DFT results

With DFT-PBEsol, we obtain for hafnium titanate (space group Pmn2_1, No. 31) (+2.25% biaxial strain parallel to (001), zero out-of-plane strain) an average in-plane normal stress (+ tensile, − compressive) of 5.809 GPa.
With DFT (LDA), we obtain for TiCu (space group P-6m2, No. 187) (ε_biax = -0.8% in the (0001) plane) (remark: doubtful) an average in-plane normal stress (+ tensile, − compressive) of -1.951 GPa.
Calculations on YLuO3 (space group P3m1, No. 156) (+2% biaxial strain parallel to (11-20), zero out-of-plane strain) with DFT-PBE yield an average in-plane normal stress (+ tensile, − compressive) of 5.667 GPa.
Calculations on SiGe5N8 (space group Pm, No. 6) (+1.5% biaxial strain parallel to (001), zero out-of-plane strain) with DFT (LDA) yield an average in-plane normal stress (+ tensile, − compressive) of 7.066 GPa.
With DFT-PBEsol, we obtain for Li2ZrMoO4 (space group P-6m2, No. 187) (ε_biax = -1.5% in the (0001) plane) (remark: doubtful) an average in-plane normal stress (+ tensile, − compressive) of -5.268 GPa.
With DFT-PBEsol, we obtain for Pt2NiCu3 (space group Cm, No. 8) (ε_biax = -3% in the (001) plane) an average in-plane normal stress (+ tensile, − compressive) of -13.20 GPa.
With DFT-PBEsol, we obtain for orthorhombic La-123 (ε_biax = +3% in the (001) plane) an average in-plane normal stress (+ tensile, − compressive) of 7.285 GPa.
With DFT-r2SCAN, we obtain for CdZn9 (space group Amm2, No. 38) (ε_biax = +0.75% in the (001) plane) an average in-plane normal stress (+ tensile, − compressive) of 0.941 GPa.
With DFT-PBEsol, we obtain for Ge2SiN4 (space group Cc, No. 9) (ε_biax = -1.5% in the (010) plane) an average in-plane normal stress (+ tensile, − compressive) of -6.975 GPa.
With DFT-PBEsol, we obtain for orthorhombic SZO (space group Pnma, No. 62) (+2.25% biaxial strain parallel to (001), zero out-of-plane strain) an average in-plane normal stress (+ tensile, − compressive) of 7.435 GPa.
Calculations on wurtz-stannite copper zinc silicon sulfide (-3.6% biaxial strain parallel to (001), zero out-of-plane strain) with DFT-PBEsol yield an average in-plane normal stress (+ tensile, − compressive) of -8.605 GPa.
Calculations on ReMoO6 (space group P6/mmm, No. 191) (ε_biax = +2% in the (10-10) plane) with DFT-PBEsol yield an average in-plane normal stress (+ tensile, − compressive) of 8.697 GPa.
Calculations on Ag3Cu3Al2 (space group R-3m, No. 166) (-3.6% biaxial strain parallel to (0001), zero out-of-plane strain) with DFT-PBEsol yield an average in-plane normal stress (+ tensile, − compressive) of -14.02 GPa.
With DFT-PBEsol, we obtain for In5PAs2Sb2 (space group Cm, No. 8) (ε_biax = -3.6% in the (010) plane) an average in-plane normal stress (+ tensile, − compressive) of -3.592 GPa.
Calculations on SmBCO (SmBCO) (ε_biax = +1.2% in the (001) plane) with MACE-MPA-0 (machine-learned potential) yield an average in-plane normal stress (+ tensile, − compressive) of 3.034 GPa.
With DFT (LDA), we obtain for In3Sb (space group Pmm2) (-3.6% biaxial strain in the (100) plane, other dimensions held) an average in-plane normal stress (+ tensile, − compressive) of -5.049 GPa.
Calculations on NbPt3S6Se2 (space group P2/m) (-3% biaxial strain in the (100) plane, other dimensions held) with PBE+D3(BJ) yield an average in-plane normal stress (+ tensile, − compressive) of -5.275 GPa.
Calculations on Ge5SSe2Te2 (space group Cm, No. 8) (-4.5% biaxial strain parallel to (001), zero out-of-plane strain) with DFT-PBEsol yield an average in-plane normal stress (+ tensile, − compressive) of -6.259 GPa.
With MACE-MPA-0 (machine-learned potential), we obtain for TiSiO4 (space group C2) (+1.5% biaxial strain in the (001) plane, other dimensions held) an average in-plane normal stress (+ tensile, − compressive) of 1.263 GPa.
With DFT-r2SCAN, we obtain for YSc4GaN6 (space group Cmmm, No. 65) (ε_biax = -1.6% in the (010) plane) an average in-plane normal stress (+ tensile, − compressive) of -7.033 GPa.
With DFT-PBE, we obtain for PdAuSn8 (space group C222) (+2% biaxial strain in the (001) plane, other dimensions held) an average in-plane normal stress (+ tensile, − compressive) of 2.024 GPa.
Calculations on Sn2GeSi3N8 (space group Pm, No. 6) (-3% biaxial strain parallel to (010), zero out-of-plane strain) with DFT-PBE yield an average in-plane normal stress (+ tensile, − compressive) of -10.93 GPa.
Calculations on CdF2 (space group P42/mnm) (+2.4% biaxial strain in the (001) plane, other dimensions held) with DFT-PBEsol yield an average in-plane normal stress (+ tensile, − compressive) of 3.494 GPa.
With DFT-PBE, we obtain for cubic barium fluoride (-3% biaxial strain parallel to (110), zero out-of-plane strain) an average in-plane normal stress (+ tensile, − compressive) of -4.324 GPa.